Simulation summary

[vdW-DF3-opt1] orthorhombic N (space group Cmcm), at 1.5 GPa (remark: doubtful): reciprocal of the direction-averaged inverse hole effective mass = 4.009 mₑ
[DFT-LDA] InGa3Al2N6 (space group C222): reciprocal of the direction-averaged inverse hole effective mass = 0.449 mₑ
[DFT-LDA] Li2InGaSSe3 (space group P1): reciprocal of the direction-averaged inverse hole effective mass = 0.483 mₑ
[r2SCAN+D3(BJ)] monoclinic AgSbS16F6 (space group C2/c) (remark: doubtful): reciprocal of the direction-averaged inverse hole effective mass = 3.615 mₑ
[r2SCAN+rVV10] rhombohedral InBiSe2 (space group R3m): reciprocal of the direction-averaged inverse hole effective mass = 0.260 mₑ
[mTASK] cubic MgZrIrIn (space group F-43m): reciprocal of the direction-averaged inverse hole effective mass = 0.522 mₑ
[HSE06+D3] C3I3N3 (space group R-3c), at 4.5 GPa (remark: doubtful): reciprocal of the direction-averaged inverse hole effective mass = 1.759 mₑ
[optB88-vdW] orthorhombic InTaO4 (space group Cmcm), under biaxial strain of -0.8% in the (001) plane: reciprocal of the direction-averaged inverse hole effective mass = 1.557 mₑ, E_strain = 0.854 meV per atom, mean in-plane stress (negative in compression) = -1.149 GPa
[DFT (PBEsol)] rhombohedral Li8SF6 (space group R-3) (remark: doubtful): reciprocal of the direction-averaged inverse hole effective mass = 5.822 mₑ
[N12] C7H5NO5 (space group P-1), +1.5% biaxial strain in the (001) plane: reciprocal of the direction-averaged inverse hole effective mass = 5.696 mₑ
[HSE06 hybrid DFT] trigonal InSnCrCl6 (space group P3), sheared by +3% between the [1-100] and [11-20] axes (remark: doubtful): reciprocal of the direction-averaged inverse hole effective mass = 2.171 mₑ
[r2SCAN meta-GGA] tetragonal InGa2AlAs4 (space group I-4): reciprocal of the direction-averaged inverse hole effective mass = 0.149 mₑ, modulus of rigidity (Hill average) = 41.54 GPa, Young's modulus E in the Hill approximation = 104.0 GPa, elastic stiffness c11 = 108.6 GPa, elastic stiffness c12 = 50.39 GPa
[TASK] palmierite-type Ba3Nb2O8 (space group R-3m): reciprocal of the direction-averaged inverse hole effective mass = 1.647 mₑ
[r2SCAN meta-GGA] willemite-II Si3N4 (remark: doubtful): reciprocal of the direction-averaged inverse hole effective mass = 1.325 mₑ
[DFT (PBEsol)] rhombohedral RbK2Cu3As2 (space group R-3m): reciprocal of the direction-averaged inverse hole effective mass = 0.709 mₑ, modulus of rigidity (Hill average) = 14.50 GPa, Young's modulus E in the Hill approximation = 36.94 GPa, elastic stiffness c11 = 46.07 GPa, elastic stiffness c12 = 13.80 GPa
[HSE06 hybrid DFT] Sr2NbIrO6 (space group Fm-3m) (remark: doubtful): reciprocal of the direction-averaged inverse hole effective mass = 1.492 mₑ
[DFT (PBEsol)] Zn7S3Se4 (space group Imm2), +1% biaxial strain in the (001) plane: reciprocal of the direction-averaged inverse hole effective mass = 0.305 mₑ, E_strain = 0.942 meV per atom, mean in-plane stress (negative in compression) = 0.819 GPa
[r2SCAN meta-GGA] orthorhombic Ge4SPoTe2 (space group Fmm2) (remark: doubtful): reciprocal of the direction-averaged inverse hole effective mass = 0.140 mₑ
[DFT-LDA] orthorhombic CaMgZn2Se4 (space group Imm2): reciprocal of the direction-averaged inverse hole effective mass = 0.595 mₑ
[DFT (PBEsol)] trigonal Mg5SnS4Te2 (space group P3m1): reciprocal of the direction-averaged inverse hole effective mass = 0.488 mₑ
[rVV10] monoclinic C20H28I2O4 (space group P21/c) (remark: doubtful): reciprocal of the direction-averaged inverse hole effective mass = 4.519 mₑ
[rSCAN] rhombohedral Ba2AsBr (space group R-3m) (remark: doubtful): reciprocal of the direction-averaged inverse hole effective mass = 1.456 mₑ
[r2SCAN meta-GGA] monoclinic NaBiHf2O6 (space group C2/m), same cell size and shape as NaBiTi2O6: reciprocal of the direction-averaged inverse hole effective mass = 2.130 mₑ
[r2SCAN meta-GGA] Be3Zn4S5Se2 (space group R3m): reciprocal of the direction-averaged inverse hole effective mass = 0.515 mₑ